At the r²SCAN level, BaSr8 in I4/mmm shows an average QTAIM atomic volume of Ba of 52.1 Å³ and an average QTAIM atomic volume of Sr of 59.2 Å³.
At the r²SCAN level, GdGa2 in P6/mmm shows an average QTAIM atomic volume of Gd of 19.3 Å³ and an average QTAIM atomic volume of Ga of 22.3 Å³.
According to r2SCAN+rVV10, C14H14ClN3O in P-1, no. 2 has an average QTAIM atomic volume of C of 9.2 Å³, an average QTAIM atomic volume of H of 5.8 Å³, an average QTAIM atomic volume of O of 16.7 Å³, an average QTAIM atomic volume of N of 17.4 Å³ and an average QTAIM atomic volume of Cl of 30.1 Å³.
At the r2SCAN+rVV10 level, beta-gallium(II) bromide shows an average QTAIM atomic volume of Ga of 18.6 Å³ and an average QTAIM atomic volume of Br of 36.5 Å³.